Calculated properties

Calculations on the reaction Al(CH3)3* → Al(CH3)2* + CH3* on Al-terminated γ-TiAl(110) precovered with 3.7 CH3CH(CH3)O per nm² (in-plane cell area 1.37 nm²) with harmonic transition-state theory on optB88-vdW//rev-vdW-DF2 (remark: the same calculation in rev-vdW-DF2 missed its lab check on clean surfaces' barriers; the layer rearranges into a higher form than its reference, and a lower one may exist; the search may have missed a lower arrangement of the layer; the barrier may be far too high, as the top wasn't joined to the reactant; no saddle, as the path falls straight to the products) yield a log10 of the backward rate constant in s⁻¹ (300 °C, per site at unit coverages) of -0.9 and a log10 of the reaction probability per collision from the gas (300 °C, if the layer doesn't block it) of -7.6.

With harmonic transition-state theory on rev-vdW-DF2, we obtain for the reaction Sc(cyclo[C(CH2)CHCHCHCH])(MeCp)2* → Sc(MeCp)2* + cyclo[C(CH2)CHCHCHCH]* on Sc/Si-terminated ScSi(010) (axes c < a < b) (remark: this method missed its lab check on barriers) a log10 of the backward rate constant in s⁻¹ (300 °C, per site at unit coverages) of 5.6.

Calculations on the reaction CuCl* → Cu* + Cl* on Al-terminated θ-CuAl2(001) precovered with 6.2 C2H5 per nm² (1.46 nm² cell) with harmonic transition-state theory on r²SCAN+rVV10//rev-vdW-DF2 (remark: the same calculation in rev-vdW-DF2 missed its lab check on clean surfaces' barriers; the surface itself rearranges; the layer rearranges into a lower form than its reference; an adsorbed atom has sunk below the surface; the layer has a lower arrangement that the search missed) yield a log10 of the backward rate constant in s⁻¹ (300 °C, per site at unit coverages) of -0.2.

With harmonic transition-state theory on RPBE//rev-vdW-DF2, we obtain for the reaction Al(CH3)3* → Al(CH3)2* + CH3* on Al-terminated RuAl(100) precovered with 2.5 acac per nm² (1.61 nm² cell, acac: acetylacetonate) a log10 of the backward rate constant in s⁻¹ (300 °C, per site at unit coverages) of 1.5.